Formula, Case, Method, Remark, "Interstitial or interstitialcy Al defect energy, with the most stable Al state there as zero [eV]"
aluminum interfacial diffusion at the coincidence-lattice interface of Rh(111) against O-terminated SiO₂ α-quartz (0001), "13:4 surface unit cells, twist angle 13.9°, in-plane strain in SiO₂ of -1.5% and -1.5%", RPBE, "the same calculation in r2SCAN missed its lab check; an idealized interface; metastable, as the host can rebuild around the defect", 0.99